Calculated properties

* CuAgCr2Ti2S8 (space group Imm2): BLYP (remark: doubtful: it includes the strain energy of another functional's geometry) mixing energy relative to CuCrTiS₄ and AgCrTiS₄ in the Imma structure 6.956 meV/atom